DFT results

| formula | space group | case | theory | bulk modulus [GPa] |
|---|---|---|---|---|
| PtGeSe2Te2 | P-1, #2 | - | rVV10 | 50 |
| RbIrSe2 | R3m | - | PBEsol | 62 |
| CaY2InS | P4/mmm | - | r2SCAN | 59 |
| NbInMg4O8 | F-43m, #216 | - | PBEsol | 135 |
| ordered Hf0.25Zr0.75 | Pmm2, #25 | - | PBEsol | 103 |
| Ca2LiNaAsP | Pmm2, #25 | periodic 1/1 multilayer | PET-OMat-S (machine-learned potential) | 35 |
| ZnCdInPN4 | Pc | - | PET-OMat-S (machine-learned potential) | 141 |
| TaLaC2 | R-3m, #166 | - | PET-OMat-S (machine-learned potential) | 177 |
| BAl2As2Sb | Pm, #6 | - | MACE-MPA-0 (machine-learned potential) | 77 |
| Hg3Cd3Se2Te3S | Cm, #8 | - | PBEsol | 46 |
| B3N2As | C222, #21 | - | PET-MAD-S 1.6 (machine-learned potential) | 249 |
| Ga4GeP2Se | I-42m | - | SevenNet-0 (machine-learned potential) | 56 |